- Mg2SnSiO6 (R3): DFT-PBE density 4.702 g/cm³, mean distance to the nearest neighbour 1.898 Å, lattice constant a 5.086 Å, lattice constant c 13.78 Å, mean distance from Si to its 6 nearest neighbours 1.839 Å, mean distance from Sn to its 6 nearest neighbours 2.090 Å
- MnNi2Si, (110) thin film, ~8 Å thick, outermost Mn replaced by V: DFT-PBE work function 4.60 eV
- MoRu (Pm-3m): RPBE density of states within about 0.4 eV of the Fermi level 1.773 states/eV per atom, spin polarisation near the Fermi level 13.63 %, largest spin moment on one atom 0.409 μB, energy of mixing from Mo and Ru in the Im-3m structure 29.18 meV/atom
- rucklidgeite (PbBi2Te4) (R-3m), sheet, 1 layer: hybrid DFT (HSE06) calculated smallest direct gap 1.623 eV
- dicobalt boride (Co2B) (I4/mcm), (101)-oriented surface, 4.8 Å thick film: DFT-PBE mean distance to the nearest neighbour 2.065 Å, distance between the film's outermost nuclei 3.551 Å, shortest distance between two atoms 2.046 Å
- Au2CdHfSn2 (11-20) (R3m), 4.6 Å thick film: DFT-PBE work function 4.24 eV
- NaBaBi (P-62m), (10-10) surface, 7.4 Å film: HSE06@PBE electron affinity 2.42 eV
- Ga5As3Sb2 (Cm), (010) surface, 6.3 Å film: PBE+D3(BJ) electron affinity 4.47 eV